First-principles data

Formula	Symmetry	Case	Method	Remark	Result
SrCO3	Pnma	(110) surface, 5.6 Å film	PBE0@PBE	-	computed smallest direct gap 6.005 eV
NbS2Cl2	#12	neutral Cl vacancy, cell size N_atoms = 30	PBE+D3(BJ)	-	mean outward shift of the defect site's first shell of neighbours 0.124 Å; largest shift of a host atom 0.179 Å
ordered In0.25Ga0.25Al0.5Sb	#8	-	r2SCAN	-	computed smallest direct gap 0.804 eV
B20 manganese silicide (001)	#198	6.7 Å thick film	PBEsol	-	surface energy 2.5 J/m²
matlockite-type bismuthyl iodide	-	atomically thin sheet, 2 layers thick	revPBE+D3(BJ)	-	electron affinity 4.9 eV
MnFe3	#12	-	MEAM (force field)	without LO-TO splitting	top optical phonon 247 cm⁻¹
HfSnTe3S	Pm	neutral Te vacancy (site 3 of 3), 24-atom cell	r2SCAN+D3(BJ)	-	density of states within about 0.4 eV of the Fermi level 0.232 states/eV per atom
Mg4P2Se	#123	neutral native Se interstitial, cell size N_atoms = 28	PBE	-	density of states within about 0.4 eV of the Fermi level 0.368 states/eV per atom
In4AlGaP4As2	#21	-	GFN1-xTB (tight binding)	-	shear modulus (Hill average) 22.69 GPa; Young's modulus (Hill average) 61.06 GPa; highest zone-centre vibration of the computed cell 365.4 cm⁻¹; energy of mixing from In2GaP2As and In2AlP2As in the I-4m2 structure -8.093 meV/atom
CaMg2Sb2	P-3m1	-	HSE06	-	computed band gap 1.4 eV
ordered GeS0.2Te0.8	#8	-	r2SCAN	doubtful: it includes the strain energy of another functional's geometry	energy of formation 0.0 eV per atom
ordered Nb0.5Ta0.5C	#123	-	PET-MAD-S 1.6 (machine-learned potential)	-	energy of formation -0.7 eV per atom
MgCd2Zn3O6 (100)	#5	15.2 Å thick film	r2SCAN	-	electron affinity 4.7 eV
CuAu-ordered GaSb0.5As0.5	#115	-	PBE+D3	-	energy of mixing from GaSb and GaAs in the F-43m structure 29.55 meV/atom
Ru2RhNiAl4	#166	neutral Ni vacancy, cell size N_atoms = 32	PBE	-	mean outward shift of the defect site's first shell of neighbours -0.048 Å; largest shift of a host atom 0.051 Å
ZnSiTe3	#160	-	rev-vdW-DF2	-	energy of formation 0.0 eV per atom
SrInAs	#156	Na substitutional on Sr, with 25% sodium	PBEsol	-	lattice constant a 4.261 Å; lattice constant c 5.395 Å; mean distance from the doped site to its 3 nearest neighbours 3.035 Å; change in volume per atom -2.719 %
Ag2Cd (001)	#71	9.0 Å thick film	optB88-vdW	-	work function 4.2 eV
ordered In0.25Ga0.25Al0.5N	#156	-	PBEsol	-	energy of formation -0.8 eV per atom
elemental phosphorus (P)	-	atomically thin sheet	LDA	-	ionization potential 6.3 eV
MnCoB4 (110)	#25	7.1 Å thick film	PBEsol	-	computed band gap 0.0 eV
ordered W0.25Mo0.75SeTe	#156	neutral Te vacancy (site 3 of 4), vs. pure elements, 36 atoms/cell	PET-MAD-S 1.6 (machine-learned potential)	doubtful: it includes the strain energy of another functional's geometry	defect formation energy 2.3 eV
CaZn2Sb2 (11-20)	#164	4.4 Å thick film	LDA	-	mean distance to the nearest neighbour 2.695 Å; distance between the film's outermost nuclei 2.748 Å; shortest distance between two atoms 2.602 Å
magnesium silicon nitride (MgSiN2)	#156	(11-20) surface plane, 6.2 Å thick film	r2SCAN	-	ionization potential 5.1 eV
half-Heusler YNiBi	F-43m	neutral B interstitial, 24-atom cell	PBEsol	doubtful	net spin moment of the cell 0.407 μB; largest spin moment on one atom 0.080 μB
Pt3Li2	#12	-	PBEsol	-	lattice constant a 4.650 Å; lattice constant b 2.690 Å; lattice constant c 11.16 Å; density 14.40 g/cm³; mean distance to the nearest neighbour 2.607 Å; mean distance from Li to its 12 nearest neighbours 2.660 Å
LiMg2Ag	Fm-3m	(110) surface, 7.1 Å film	WC	-	density of states within about 0.2 eV of the Fermi level 0.536 states/eV per atom
Bi4Se2S3Te	Cm	-	PET-OMat-S+D3(BJ) (machine-learned potential)	-	energy of formation -0.4 eV per atom
ordered Ba0.5Sr0.5Zr0.5Ti0.5O3	#82	-	r2SCAN	doubtful	mean electron mass 0.70 electron masses
ordered Sc0.5Al0.5N (10-10)	#166	5.3 Å thick film	HSE06	-	electron affinity 3.8 eV
Li3Al2GaO6	#12	-	LDA (VWN)	-	mean electron mass 0.52 electron masses
SrPtAs	P63/mmc	(11-20) surface, 8.6 Å film	r2SCAN	-	density of states within about 0.4 eV of the Fermi level 0.658 states/eV per atom